| compound | system | functional | remark | net spin on the atom (in its Voronoi cell) [electrons] |
|---|---|---|---|---|
| diamond cubic Si | germanium on a lattice site adjacent to interstitial carbon, charge +1, spin 1/2, about Cs symmetry, nucleus: C with 3 Si at 1.77 to 1.85 Å, part of the defect and with the most spin | DD-PBE0 on HSE06 geometries | sensitive to the k-mesh | 0.464 |